Calculated properties

Q: What does PET-OMat-S (machine-learned potential) give for K2LaN4Re [I-4] (remark: doubtful: it relaxed to a cell whose proportions differ from the given one's by over 8%)?
A: The stiffness matrix element C44 is 18.57 GPa, the ν_VRH is 0.350, the aggregate compressional wave velocity VP is 3.635 km s⁻¹, the vt (polycrystal) is 1.746 km s⁻¹ and the Debye characteristic temperature from elastic data is 211.2 K.

Task: estimate the PBEsol result for TiNi4Ge5 [P4/mmm].
Answer: average DOS within approximately ±0.2 eV of the Fermi level 0.433 states/eV per atom

Q: What does BEEF-vdW give for AgCoIn2Ni2 [Amm2]?
A: The calculated energy band gap is 0.0 eV.

Q: What does PBEsol give for FH7Lu8O8 [R3m] (at a pressure of 5 GPa)?
A: The conduction-band effective mass is 0.83 m0.

Q: What does PBEsol give for ScInPbCl6 [P312] (remark: doubtful)?
A: The hole effective mass (harmonic mean over directions) is 1.663 m0.

Task: estimate the r²SCAN result for CaCl6Li2Pb [R3] (uniaxial [0001] strain of +3%).
Answer: strain energy per atom 1.462 meV/atom and tension-positive uniaxial stress 0.743 GPa

Task: estimate the PET-MAD-S 1.6 (machine-learned potential) result for AlAs2B7Sb6 [Pm].
Answer: volume per atom 18 Å³ per atom

Task: estimate the PBEsol0 result for Pb3Si3N8 [P-6].
Answer: calculated energy band gap 2.0 eV